{"compound": "(10-14) surface of NiCl2", "system": "reaction Ni(NMe3)2* + 2 Cl* → Ni vacancy + NiCl2(NMe3)2(g) at a top Ni atom (originally bonded to 5 Cl), 1.44 nm² supercell", "method": "HSE06-D3(BJ)//r²SCAN+rVV10", "remark": "not checked against measurements", "E_des of the etch product [eV]": 1.78}
{"compound": "(0001) surface of LaF3", "system": "reaction LaBr2* + F* → La vacancy + LaFBr2(g) at a top La atom (originally bonded to 9 F), 1.33 nm² supercell", "method": "HSE06-D3(BJ)//r²SCAN+rVV10", "remark": "not checked against measurements", "E_des of the etch product [eV]": 6.48}
{"compound": "adatom on Cu(111)", "system": "reaction Cu(hfac)* → Cu(hfac)(g) at the added Cu atom (originally bonded to 3 Cu), 1.37 nm² supercell", "method": "r²SCAN+rVV10", "remark": "not checked against measurements", "E_des of the etch product [eV]": 2.72}
{"compound": "clean In2O3(111), bixbyite (D5_3) structure", "system": "reaction In(tfac)3* + 3 H* (on O) → In vacancy holding 3 H + In(tfac)3(g) (tfac = trifluoroacetylacetonate) at a top In atom (originally bonded to 5 O), 1.78 nm² supercell", "method": "r²SCAN+rVV10", "remark": "not checked against measurements; a state may be metastable; crowded by its periodic images", "E_des of the etch product [eV]": 3.95}